| Crystal | System | Theory | Remark | ¹⁷O quadrupolar coupling constant C_Q [MHz] |
|---|---|---|---|---|
| amorphous InGaZnO4 generated with a cooling rate of 3 K/ps | O atom (bonded to 1 In, 1 Ga and 1 Zn; 2.81 Å from the defect) at interstitial H (charge +1; as a hydroxyl; nearest metals Zn at 2.3 Å, Ga at 2.4 Å, Zn at 2.4 Å, In at 2.6 Å and Zn at 2.7 Å) | LAK on r2SCAN geometries | such values missed their lab check; a learned potential made the glass | 3.77 |